First-principles data

## CoAl6 in P-1
r²SCAN results
V/N: 15.0 Å3/atom

## Br2ORb4(1 0 0) surface in I4/mmm, 8.1 Å thick film
WC results
remark: doubtful: it includes the strain energy of another functional's geometry
γ_surf: 0.15 J/m^2

## Al8MgNi4 in C2/m, neutral Ni antisite on the Al site (Ni_Al) (14-fold site), 26 atoms per supercell
r²SCAN results
mean radial displacement of the defect's first coordination shell (positive outward): -0.048 angstrom
maximum atomic displacement in the host lattice: 0.294 angstrom

## Al2Ga4P3Sb3 in P3m1, Si replacing Ga (Si_Ga) (site 2 of 4), 1/12 substitution
GGA-PBEsol results
calculated highest occupied to lowest unoccupied eigenvalue gap: 0.000 eV